[PET-OMat-S+D3(BJ) (machine-learned potential)] YAuOS (Cmme, No. 67), under biaxial strain of +2% in the (001) plane, other dimensions fixed: E_strained − E_unstrained = 9.484 meV atom⁻¹, mean biaxial stress (tension positive) = 4.205 GPa
[rev-vdW-DF2] ScGe2SbTe5 (P3m1, No. 156): cell volume per atom = 29 Å^3/atom
[rVV10] C4H6N2Te2Ge (Pmmn, No. 59), at 3 GPa: cell volume per atom = 13 Å^3/atom
[SCC-DFTB+LJ (tight binding)] C20H18 (C2, No. 5), +1.2% equibiaxial strain in (001): calculated band gap Eg = 3.6 eV
[GGA-PBEsol] B2 InY: C44 = 51.10 GPa, Poisson's ratio (Voigt–Reuss–Hill average) = 0.338
[GGA-PBEsol] Al4TeSe5 (C2, No. 5): Al-site bond length averaged over the 6 nearest neighbours = 2.598 Å
[r²SCAN] Ti2Fe (I4/mmm, No. 139), +1.5% equibiaxial strain in (110): a-axis lattice constant = 2.976 Å, lattice constant c = 9.682 Å, ρ = 5.873 g/cm³, average nearest-neighbor distance = 2.539 Å, shortest center-to-vertex distance in the Fe coordination polyhedron = 2.539 Å, distance from Fe to its farthest first-shell neighbor = 2.590 Å
[HSE] Ag4Sn (C2/m), +3.6% biaxial strain in the (100) plane: calculated band gap Eg = 0.0 eV